Compound & Symmetry & Method & Formation energy from the elements [eV atom⁻¹] \\
\hline
Li2TlScI6 (lithium thallium scandium iodide) & R3, rhombohedral & r2SCAN+rVV10 & -1.2 \\